Computed values

[r²SCAN + SOC] WGe2 (space group Pnma), holes (remark: The undoped crystal's own electrons and holes change the coefficient by 10 μV/K or more up to 10²¹ per cm³ at 300 K, up to 10²¹ at 600 K and up to 10²¹ at 900 K, and the second set's often at heavier doping and lower temperature too. Those values hang on the overlap, and on giving electrons and holes the same relaxation time. HSE06 gives these bands no gap): thermopower S with 1e+18 carriers/cm³ at 900 K = 5 μV/K